Simulation summary

Within HSEsol, TiCs2O3 (#63) is found to have a calculated least direct gap of 5.18 eV, a density of 4.44 g/cm³ and an energy above competing phases of 10 meV/atom.

alpha-ThSi2-type LaGe2 was studied in DFT (r2SCAN), where its density equals 6.52 g/cm³, its energy above competing phases equals 14 meV/atom, its cohesive energy equals 4.64 eV/atom and its states at Fermi level equals 0.39 per eV per atom. Measurements on LaGe2 (I41/amd) find a density of 7.059 g/cm³ (α-ThSi2 type, pycnometric).

KVBr3 (R-3c) was studied in r²SCAN+U+rVV10, where its density equals 3.89 g/cm³ and its energy above competing phases equals 56 meV/atom.

Within DFT (r2SCAN), BeRe6B2 (#60) is found to have a formation energy of -0.3 eV per atom.

Within DFT (r2SCAN), RbAgTa2O6 (R3) is found to have a density of 6.51 g/cm³, an energy above competing phases of 35 meV/atom and a cohesive energy of 6.14 eV/atom.

MoCr3La2Sr2O12 (#12) was studied in DFT (r2SCAN), where its volume equals 12 Å³ per atom.

Within r²SCAN+U, Co2Ag3F7 (#42) is found to have a density of 5.94 g/cm³ and an energy above competing phases of 42 meV/atom.

Within isotropic Eliashberg theory in PBEsol, ordered Ba0.5Sr0.5NbO3 (#225) is found to have a superconducting temperature by isotropic Eliashberg theory of 0.0 K.